According to HSE, the (0001) surface of W3MoSe8 (P-6m2) (ending in Se over W, Se, Se, W, Se, Se and Mo, from the bulk band edges) has an ionisation energy of 5.21 eV. At the r²SCAN+rVV10 level, the (010) face of K$_2$CdSb(SH)S$_3$ (P$\bar{1}$, #2) (terminated by K over K and S) shows a surface energy of 0.27 J m⁻².